First-principles data

[r²SCAN] RbBaH3 (rubidium barium hydride) (space group #129): net magnetic moment μ = 0.00 μB/atom
[HSE06+D3] LuOAt (space group #129): net magnetic moment μ = 0.00 μB/atom
[r²SCAN] intermetallic BaScCu8 (space group #160): net magnetic moment μ = 0.00 μB/atom
[r²SCAN] lithium metaborate (space group #122): net magnetic moment μ = 0.00 μB/atom
[r²SCAN] YbAuZn (space group Pnma): net magnetic moment μ = 0.00 μB/atom
[r²SCAN+rVV10] Ba4PdTe5 (barium palladium telluride) (space group #71): net magnetic moment μ = 0.00 μB/atom
[r²SCAN+rVV10] YInF6 (yttrium indium fluoride) (space group #11): net magnetic moment μ = 0.00 μB/atom
[optB86b-vdW] TiTeSe (space group #156): net magnetic moment μ = 0.00 μB/atom